Computed values

1. Li4RhSnO6 in C2: DFT-r2SCAN number of electrons in occupied 2p states per O atom 5.1, mean energy of the filled oxygen 2p states measured from the valence band edge -3.20 eV
2. La11Ni4Ag9 in Cmmm: DFT-r2SCAN number of electrons in occupied 4d states per Ag atom 9.7, centre of gravity of the occupied Ag 4d states with respect to the Fermi energy -5.01 eV
3. NH4Fe(HAsO4)2 in P-1: r2SCAN+U number of electrons in occupied 4s states per As atom 0.5, mean energy of the filled arsenic 4s states measured from the valence band edge -9.33 eV, number of electrons in occupied 4p states per As atom 1.2, mean energy of the filled arsenic 4p states measured from the valence band edge -5.27 eV, number of electrons in occupied 2p states per O atom 5.0, mean energy of the filled oxygen 2p states measured from the valence band edge -3.03 eV
4. Zr4IrPd3 in Pm: DFT-r2SCAN number of electrons in occupied 4d states per Zr atom 2.9, centre of gravity of the occupied Zr 4d states with respect to the Fermi energy -2.45 eV, number of electrons in occupied 5d states per Ir atom 8.0, centre of gravity of the occupied Ir 5d states with respect to the Fermi energy -3.22 eV, number of electrons in occupied 4d states per Pd atom 9.2, centre of gravity of the occupied Pd 4d states with respect to the Fermi energy -3.95 eV
5. C12H13N5O2S in P-1: r2SCAN+rVV10 number of electrons in occupied 2p states per C atom 2.6, mean energy of the filled carbon 2p states measured from the valence band edge -5.00 eV, number of electrons in occupied 1s states per H atom 0.7, mean energy of the filled hydrogen 1s states measured from the valence band edge -5.91 eV, number of electrons in occupied 2p states per O atom 4.5, mean energy of the filled oxygen 2p states measured from the valence band edge -4.45 eV
6. La2Rh4Sn3 in Cmce: DFT-r2SCAN number of electrons in occupied 5d states per La atom 2.1, centre of gravity of the occupied La 5d states with respect to the Fermi energy -2.76 eV, number of electrons in occupied 4f states per La atom 0.2, centre of gravity of the occupied La 4f states with respect to the Fermi energy -1.98 eV, number of electrons in occupied 4d states per Rh atom 8.4, centre of gravity of the occupied Rh 4d states with respect to the Fermi energy -2.49 eV
7. V5Co8 in R-3m: DFT-r2SCAN number of electrons in occupied 3d states per V atom 4.0, centre of gravity of the occupied V 3d states with respect to the Fermi energy -2.07 eV, number of electrons in occupied 3d states per Co atom 7.8, centre of gravity of the occupied Co 3d states with respect to the Fermi energy -2.77 eV
8. CrMn2Ru3 in C2/c: DFT-r2SCAN number of electrons in occupied 3d states per Cr atom 5.0, centre of gravity of the occupied Cr 3d states with respect to the Fermi energy -1.99 eV, number of electrons in occupied 3d states per Mn atom 5.6, centre of gravity of the occupied Mn 3d states with respect to the Fermi energy -2.93 eV, number of electrons in occupied 4d states per Ru atom 7.4, centre of gravity of the occupied Ru 4d states with respect to the Fermi energy -2.80 eV